crystal; symmetry; system; theory; remark; result
a-HfO₂ with a surface OH coverage of 6.7 per nm²; -; "reaction O-H* + HfCpCl3 → O-HfCl3* + CpH (HfCpCl3 = trichloro(cyclopentadienyl)hafnium) at a full inhibitor layer of (dimethylamino)trimethylsilane (bound by SiMe3(NMe2) + H* → SiC3H9* + C2H7N; 2.5 per nm²), 1.19 nm² periodic slab, gas held at 10 Pa"; transition-state theory on rev-vdW-DF2//r²SCAN+rVV10; "not checked against measurements; one patch of a glass that a learned potential made; with estimated vibrations"; log10 of the first-order rate constant for reaction of the adsorbed species, in s⁻¹, at 250 °C -4.3
gaseous SnCl4(OMe2); -; name: tetrachloro(dimethyl ether)tin; PBE0-D3(BJ)//ωB97X-D3(BJ); not checked against measurements; "ionization energy without geometry relaxation 10.50 eV; adiabatic ionisation energy (cation relaxes to weakly associated fragments) 9.54 eV; vertical electron affinity 1.14 eV; adiabatic electron affinity (AEA) with the anion as a loose complex of fragments 2.37 eV; vertical electron detachment energy of the weakly bound anionic fragment complex 3.48 eV"
polar orthorhombic (Pca21) HfO₂ with Ca on 3.12% of the cation sites and compensating vacancies on 1.56% of the O sites; -; (111) film, +1% biaxial strain, one Hf₃₁CaO₆₃ SQS, lowest-barrier unconstrained switching path found, 32 f.u.; r²SCAN+rVV10; -; "cell volume per cation at the saddle point 33.32 Å^3; theoretical bandgap energy (at the transition state) 4.68 eV"
Σ3 (111)[1-10] symmetric tilt grain boundary in rock-salt ZrN; -; -; RPBE; not checked against measurements; W_sep (work of separation) 4.73 J/m²
pair of neutral B and La atoms in vacuum; -; lowest-energy electronic solution found, interaction potential in units of the bare nucleus–nucleus Coulomb energy; scalar-relativistic r²SCAN; "not checked against measurements; r2SCAN's free La atom has a configuration that isn't the lowest in CCSD(T)"; "φ(r = 1.4 Å) 0.00218; φ(r = 1.5 Å) 0.00108; φ(r = 1.6 Å) 0.000255; φ(r = 1.8 Å) -0.000779; φ(r = 2 Å) -0.00126"
clean tungsten (110) surface; -; reaction AlEt3 → AlEt2* + Et* (AlEt3 = triethylaluminium), 1.13 nm² periodic slab model; RPBE//r²SCAN+rVV10; not checked against measurements; reaction energy from the separated reactants to the adsorbed products -1.11 eV
e + CoHF₂ → F + CoHF+ + 2e (dissociative ionization, gas phase); -; -; r²SCAN-D4//ωB97X-D3(BJ); not checked against measurements; thermochemical onset at 0 K 14.36 eV
gaseous ZnCl(OiPr); -; name: chloro(isopropoxo)zinc; binary-encounter-Bethe (BEB) theory on Hartree-Fock orbitals with an ωB97M-V threshold; not checked against measurements; "total electron ionization (EI) cross-section maximum 14.7 Å²; electron impact energy at maximum σ_ion 82 eV"
Co_5/CH₃–Si(111) (one CH₃ on each top-layer Si atom); -; most stable cluster geometry obtained, surface reaction not included; r²SCAN+rVV10; "this method missed its lab check; may include a change of the surface itself; an atom lies within the surface; rests on an intact structure that is metastable against reacting with the surface"; "energy released per atom on forming the adsorbed cluster from free gas-phase atoms (positive if exothermic) 2.82 eV; energy cost of dividing into two surface-bound clusters with 3 and 2 atoms -2.55 eV"
calcium- and hafnium-codoped wurtzite AlN, with 4.17% and 4.17% of cation sites occupied, respectively; -; zero pressure, single Al₄₄Ca₂Hf₂N₄₈ SQS realization, uniform (no nucleation or domain walls) switching through the layered hexagonal structure; DFT (LDA); "the same calculation in r2SCAN+rVV10 missed its lab check; real films switch at far lower fields"; "intrinsic Ec from the steepest slope of the path (forward) 23.3 MV/cm; backward-switching intrinsic Ec, from the steepest gradient of the energy–polarization path 23.0 MV/cm"
dissociative attachment process e + HfCl₂(NH₃) → Cl + HfCl(NH₃)⁻ in the gas phase; -; -; B2GP-PLYP-D3(BJ)//ωB97X-D3(BJ); "not checked against measurements; a ground state's spin is unsure"; thermochemical onset at 0 K 4.70 eV
zinc- and tantalum-codoped wurtzite AlN, with 25% and 12.5% of cation sites occupied, respectively; -; zero stress, single Al₃₀Zn₁₂Ta₆N₄₈ SQS, monodomain state; r²SCAN+rVV10; not checked against measurements; "stress-form piezoelectric constant (e33) 1.73 C/m2; stress-form piezoelectric constant (e31) -0.48 C/m2; stress-form piezoelectric constant (e15) -0.26 C/m2; e31,f piezoelectric coefficient of a substrate-clamped film -1.17 C/m2"
gas-phase ion-pair formation e⁻ + Si(OMe)(OEt) → Si(OEt)⁺ + OCH3⁻ + e⁻; -; -; B2GP-PLYP-D3(BJ)//ωB97X-D3(BJ); not checked against measurements; thermochemical onset at 0 K 9.28 eV
a-MoO₃ with 4.1 OH/nm² (Mo native oxide model); -; "reaction O-[C6H11]* + MoCl5 → O-MoCl4* + [C6H11]Cl at a full inhibitor layer of 3-hexyne (bound by hexyne + H* → C6H11*; 2.7 per nm²), 1.46 nm² periodic slab model"; r²SCAN+rVV10; "not checked against measurements; one patch of a glass that a learned potential made"; "reaction energy from the separated reactants to the adsorbed products -0.50 eV; ΔE, separated reactants → separated products 0.00 eV"
substrate-free Hf₀.₅Zr₀.₅O₂ film 6 cation layers thick, cut parallel to the (110) plane of the tetragonal P42/nmc crystal; -; indices defined for lattice constants 3.6, 3.6, 5.2 Å, hafnium and zirconium occupying alternate planes, double-sided adsorption with 2 NH₃ per side in a 26 Å² cell; r²SCAN+rVV10; "not checked against measurements; it may have no barrier to the lower form; only metastable"; "mean cation–O bond length for 4-coordinate O at the surface 2.21 angstrom; mean Bader charge of 4-coordinate oxygen at the surface -1.34 e; average bond length of surface OH bridging 2 metal atoms 2.30 angstrom; average net charge from Bader analysis of surface OH attached to 2 metal centers -0.72 e"
nickel adatom on a single layer of InSe in vacuum, with no substrate; -; -; dielectric-dependent range-separated hybrid r²SCAN; "the same atoms are lower as another defect; such values missed their lab check"; "(+/0) donor level above the valence band 2.13 eV; (+/0) donor level below the conduction band 1.05 eV; absolute (+1/0) transition level (vacuum level = 0) -4.82 eV; (0/-) acceptor level above the valence band 2.50 eV; (0/-) acceptor level below the conduction band 0.68 eV; absolute (0/-1) transition level (vacuum level = 0) -4.45 eV"
the reaction cyclo[C(C)CCHC(CC)CHCH]* → CCHC(CC)CHCHCC* on Ru(0001) precovered with 9.8 O per nm²; -; 1.02 nm² cell; rev-vdW-DF2; -; "C–C distance at the transition state (breaking bond) 2.11 angstrom; TS imaginary mode frequency with a frozen slab (absolute value) 324 cm-1; net QTAIM charge on the adsorbate in the transition state -0.93 e; ZPE correction to the forward barrier -0.09 eV"
adsorbate-free Rh(111); -; "surface Rh atom (bonded to H and 9 Rh; level with the adsorbate-free surface's top heavy atom; one of 6 alike) beside reacted SiH3(NMe2) (split into C2H6NSi (on Rh) and 3 × H (on Rh)), adsorbed at an areal density of 1.01/nm²"; r²SCAN+rVV10; other products may be lower; "d(Rh–H) 1.88 angstrom; shortest Rh–Rh bond 2.61 angstrom; maximum bond distance r_max(Rh–Rh) 2.73 angstrom"
a-InGaZnO (In:Ga:Zn = 1:1:2); -; "O atom (neighbours Zn at 1.88 Å (which has 4 O), Zn at 1.94 Å (4 O), Zn at 2.00 Å (4 O); 1.52 Å from the defect) at an O vacancy holding one H (charge -1; as H on metal; the missing O was bonded to 1 Ga and 2 Zn; nearest metals Zn at 1.6 Å, Zn at 1.9 Å, Ga at 2.0 Å, Zn at 2.9 Å and Ga at 3.3 Å)"; DFT (r2SCAN); "not checked against measurements; a learned potential made the glass; it may ionize in a larger cell; metals trap two of the electrons, and in HSE06 such forms are almost never as stable as charge +1; without the cell's charged background, about 0.2 eV higher per unit of positive charge; with the core hole its sign may differ"; "initial-state ΔBE(O 1s) vs. the O mean in the defect-free film -1.01 eV; ΔEB(O 1s, initial state) with respect to the same site in the defect-free cell -0.86 eV"
pentatitanium trisilicide (Ti₅Si₃); P6₃/mcm; Ti self-interstitial, with one Si atom displaced off-site; r²SCAN + dilute-defect thermodynamics; not checked against measurements; E_f,eff (low T, stoichiometric composition) 2.78 eV
iridium (Ir); Fm3̄m; stretched along [111] with all other stress components relaxed to a constant 4 GPa hydrostatic pressure, stress and strain in excess of their hydrostatic values; RPBE; "not checked against measurements; in r2SCAN an instability sets in before the peak"; "tensile σ_ideal (first true-stress peak) 47.2 GPa; ε_eng at peak tensile stress 17.5 %"
a-InGaZnO₄ cooled at a rate of 270 × 10¹² K/s; -; "O atom (of a hydroxyl; neighbours In at 2.19 Å (which has 6 O), In at 2.19 Å (6 O), In at 2.42 Å (3 O); H at 0.983 Å; 0.98 Å from the defect) at interstitial H (charge -1; as a hydroxyl; nearest metals In at 2.6 Å, In at 2.7 Å, Ga at 2.8 Å, In at 2.8 Å and In at 3.0 Å)"; DFT (r2SCAN); "not checked against measurements; a learned potential made the glass; metals trap two of the electrons, and in HSE06 such forms are almost never as stable as charge +1; includes a lasting rearrangement of the glass; without the cell's charged background, about 0.2 eV higher per unit of positive charge; with the core hole its sign may differ"; "initial-state ΔBE(O 1s) vs. the O mean in the defect-free film 1.44 eV; ΔEB(O 1s, initial state) with respect to the same site in the defect-free cell 2.06 eV"
Σ29 symmetric tilt GB with boundary plane (730) and rotation axis [001] in face-centred cubic Al; -; -; DFT (r2SCAN); -; maximum interstitial hole radius (hole center to nearest nucleus) 2.37 angstrom
Br adlayer on the Mo(321) surface; -; periodic surface cell of 1.11 square nanometres; r²SCAN+rVV10//rev-vdW-DF2; a forced packing, past saturation; mean formation energy per adsorbate at 12.6 per nm², against Br₂(g) -1.79 eV
wz-AlN with a cation-site Gd concentration of 33.3%; -; (0001) growth plane, -3% biaxial strain, one quasi-random Al₃₂Gd₁₆N₄₈ simulation cell, free of domain walls; DFT (r2SCAN); not checked against measurements; "elastic constant C11 252 GPa; elastic constant C12 133 GPa; elastic constant C13 125 GPa; elastic constant C33 285 GPa; elastic constant C44 46 GPa"
Si–N scission by HF₂⁻(aq) at Si(OH)₂-NH in cyclo-Si(OH)₂NH(SiH₂NH)₃ (Si3N4 cluster model); -; extra explicit waters: 3, etchant: 1 M, mechanism: associative; B3LYP-D4/C-PCM; "this method missed its lab check; ωB97M-V's Si-N barriers are far below those from measured etch rates"; Gibbs free energy increase at 25 °C between the two points that define the ωB97M-V barrier 62.3 kJ mol⁻¹
wurtzite AlN with Be on 8.33% of the cation sites and Hf on 8.33% of the cation sites; -; stress-free, one quasi-random Al40Be4Hf4N48 cell; DFT-PBEsol; the same calculation in r2SCAN+rVV10 missed its lab check; electromechanical coupling coefficient k_t² 11.6 %
F-43m InP host with carbon incorporated at 3.12% of the phosphorus lattice positions (6.1×10²⁰ cm⁻³); -; neutral dopants in a periodic supercell, lattice constants fixed at the undoped r2SCAN+rVV10 values, without SOC; LAK on r²SCAN geometries; not checked against measurements; "ΔE_VBM (doped minus undoped, host cores aligned) 0.053 eV; Bloch spectral weight of the VB edge 99 %; C character of the VBM 3.0 %; ΔEC on doping (host-core aligned) -0.079 eV; Bloch spectral weight of the CB edge 94 %; CBM weight on C 2.7 %"
barium monosilicide (BaSi); Cmcm; r2SCAN-optimized geometry with lattice parameters c < a < b; LAK; -; "(ρ₀λ)_a, constant mean free path 139 ×10⁻¹⁶ Ω m²; product of bulk resistivity and electron mean free path for current along b, with constant mean free path 167 ×10⁻¹⁶ Ω m²; resistivity–mean free path product for transport along c, constant-λ approximation 55.7 ×10⁻¹⁶ Ω m²; resistivity × mean free path (constant MFP, based on direction-averaged conductivity) 96.4 ×10⁻¹⁶ Ω m²"
the gas-phase ion-pair formation e⁻ + Mo(CNMe) → Mo⁺ + CNMe⁻ (as loosely held pieces) + e⁻; -; CNMe: methyl isocyanide; ωB97M-V//ωB97X-D3(BJ); "not checked against measurements; a ground state's spin is unsure"; thermochemical onset at 0 K 7.62 eV
dissociation of adsorbed SiCHCH₂ into CH₂CH* and Si* on Al-terminated θ-CuAl₂(001); -; -; rev-vdW-DF2; "this method missed its lab check; the surface itself rearranges"; ETS − EIS, with the adsorbed reactant as initial state 0.58 eV
bare TiN(100); -; "tricarbonyl(trimethylenemethane)ruthenium adsorbed on a full inhibitor layer of acetylacetone (enol) (bound by Hacac → C5H7O2* + ½ H2; 3.4 per nm²), less one molecule per cell,, 1.78 nm² cell, gas at 10 Pa"; transition-state theory on r²SCAN+rVV10; "not checked against measurements; its electronic state is in doubt; with estimated vibrations"; common logarithm of the fraction of sites occupied by the intact molecule at equilibrium at 250 °C, disregarding reactions -10.7